| Formula | Space group | System | Theory | Result | observed |
|---|---|---|---|---|---|
| MgO | Fm-3m | -1.6% biaxial strain in the (111) plane | DFT-PBE | a 4.209 angstrom; calculated density 3.591 g/cm³; mean nearest-neighbour distance 2.105 angstrom; shortest Mg nearest-neighbour distance 2.105 angstrom; first-shell Mg bond distance (max.) 2.105 angstrom; strain perpendicular to the (111) plane 0.529 % | unstrained MgO (Fm-3m): density 3.58 g/cm³ (Irtran 5); unstrained MgO (fcc, Fm-3m): a = 4.212 Å (298 K) |
| B6N5As | R32 | - | HSE06@PBE | calculated energy band gap 2.28 eV | - |